Computed values

Task: estimate the r²SCAN+rVV10 and r²SCAN result for Cs3In2Br9 (P6_3/mmc).
Answer: dominant Raman mode frequency 159 cm⁻¹, Raman peak area percent (strongest line) 32, Raman efficiency (strongest line) 340 ×10⁻⁹ per cm per sr, summed Raman efficiency ΣS_i (all peaks) 1100 ×10⁻⁹ per cm per sr and average electronic contribution to the dielectric constant 3.28

Task: estimate the r²SCAN+rVV10 and r²SCAN result for Mg2CdSeS2 (Cmc2_1).
Answer: dominant Raman mode frequency 159 cm⁻¹, Raman peak area percent (strongest line) 22, Raman efficiency (strongest line) 49 ×10⁻⁹ per cm per sr, summed Raman efficiency ΣS_i (all peaks) 220 ×10⁻⁹ per cm per sr and average electronic contribution to the dielectric constant 4.46

Q: What does r2SCAN give for Ca3Lu4O9 (R3)?
A: The dominant Raman mode frequency is 394 cm⁻¹, the Raman peak area percent (strongest line) is 20, the Raman efficiency (strongest line) is 31 ×10⁻⁹ per cm per sr, the summed Raman efficiency ΣS_i (all peaks) is 160 ×10⁻⁹ per cm per sr and the average electronic contribution to the dielectric constant is 3.71.

Q: What does r2SCAN give for Sc6MoO12 (R-3)?
A: The dominant Raman mode frequency is 804 cm⁻¹, the Raman peak area percent (strongest line) is 39, the Raman efficiency (strongest line) is 720 ×10⁻⁹ per cm per sr, the summed Raman efficiency ΣS_i (all peaks) is 1900 ×10⁻⁹ per cm per sr and the average electronic contribution to the dielectric constant is 5.12.